[SCAN+rVV10] AgSn in P6/mmm (remark: doubtful: it includes the strain energy of another functional's geometry): formation energy = 0.2 eV/atom